Simulation summary

We ran LDA on the (10-10) face of SnLiS₂ (R-3m) (4.3-Å-thick slab) (remark: doubtful: a label or description may not fit the structure that was computed) and found that its calculated direct band gap is 0.846 eV.

When neutral interstitial vanadium in VRb₂Cl₅Br (I4mm) (36-atom cell, μi = μi(pure element)) is calculated with PET-OMat-S (machine-learned potential), the formation energy is -1.39 eV.